[r2SCAN ΔSCF on r2SCAN+rVV10 geometries] H-capped Si(110) with H bonded 1:1 to the top-layer Si atoms, F atom (in F2HN, which has no bond to the surface; bonded to N; one of 2 alike) of reacted NF3 (split into F2HN (with H from the slab, with no bond to the surface) and F (on Si)), coverage 0.80 per nm² (remark: not checked against measurements; other products may be lower; less sure, as electrons probably drifted into a level that the hole pulls down): F 1s XPS chemical shift referenced to the F atom bonded to N in the free NF3 molecule = -2.55 eV, electronic relaxation part of the fluorine 1s XPS shift, referenced to F attached to N in NF3 vapour = -1.34 eV
[PBEsol ΔSCF on r2SCAN geometries] wurtzite gallium(III) nitride (P63mc, #186), defect pair of aluminum at the gallium position and fluorine at the nitrogen position (Al_Ga–F_N), charge 0, atom: F with 1 Al at 1.75 Å and 1 Ga at 2.00 Å, part of the defect (remark: such values missed their lab check, which had only other elements): F 1s XPS chemical shift vs. F on the N site (q = +2) = -1.22 eV
[PBEsol ΔSCF on r2SCAN+rVV10 geometries] monoclinic HfO2(001) after fluorination, with 7.6 F atoms/nm² in bridge sites, F atom (bonded to B, and to Hf of the surface; one of 2 alike) of intact adsorbed BF3, coverage 0.95 per nm² (remark: not checked against measurements; one of several forms of this termination; the surface is metastable, as it has a lower form): F 1s XPS chemical shift referenced to the F atom bonded to B in the free BF3 molecule = -2.76 eV
[r2SCAN ΔSCF on r2SCAN+rVV10 geometries] bare, unpassivated (0001) surface of the α polymorph of Al2O3, F atom (bonded to C; one of 4 alike) of intact adsorbed hexafluoroacetylacetone (enol), coverage 0.73 per nm² (remark: not checked against measurements; at best metastable, as a reacted form is lower; a bond of the surface opens): core-level F 1s binding-energy shift (relative to F bonded to C in gaseous Hhfac, a weighted mean over 5 such atoms) = -0.33 eV, initial-state part of the F 1s shift (relative to F bonded to C in gaseous Hhfac, a weighted mean over 5 such atoms) = 0.47 eV, final-state (screening) part of the F 1s shift (relative to F bonded to C in gaseous Hhfac, a weighted mean over 5 such atoms) = -0.80 eV